First-principles data

| crystal | space group | system | functional | remark | result |
|---|---|---|---|---|---|
| CuAg<sub>2</sub>Li<sub>3</sub> | Amm2, No. 38 | - | AM05 | doubtful: it includes the strain energy of another functional's geometry | ΔH<sub>mix</sub> relative to Ag<sub>5</sub>Cu (Amm2) and Li<sub>5</sub>Cu (Amm2) -125.7 meV/atom |
| CoMnGe | P31m, No. 157 | neutral vacancy on the Ge sublattice (next to 3 Co and 6 Mn), supercell size: 27 atoms, reference: pure elements | rev-vdW-DF2 | doubtful: it includes the strain energy of another functional's geometry | formation energy E<sub>f</sub> 2.47 eV |
| Zn<sub>4</sub>La | Cmcm, No. 63 | neutral vacancy on the Zn sublattice (site 3 of 3), simulation box of 30 atoms | BEEF-vdW | - | N(E) within ~0.4 eV of E<sub>F</sub> 0.675 states/eV per atom |
| Pd<sub>2</sub>YLa | P4/mmm, No. 123 | - | vdW-DF2 | - | N(E) within ~0.4 eV of E<sub>F</sub> 0.839 states/eV per atom |
| VNb<sub>8</sub> | I4/mmm, No. 139 | neutral vacancy on the Nb sublattice (14-fold site), simulation box of 27 atoms | r²SCAN | - | mean radial displacement of the defect's first coordination shell (positive outward) -0.021 Å; largest host-atom relaxation distance 0.148 Å |
| MoZrO<sub>5</sub> | C2/c, No. 15 | N-for-O substitution (site 2 of 3), 5% N doping | r2SCAN+rVV10 | - | total spin magnetic moment of the cell 1 μ_B; largest local spin magnetic moment μ<sub>spin</sub> 0.745 μ_B |
| Al<sub>2</sub>CS(110) surface | I-42d, No. 122 | 8.9 Å slab | HSE | - | calculated minimum direct band gap 1.853 eV |
| A15 W3Si | Pm-3n | neutral W vacancy, 32-atom cell | HISS | - | N(E) within ~0.4 eV of E<sub>F</sub> 0.335 states/eV per atom |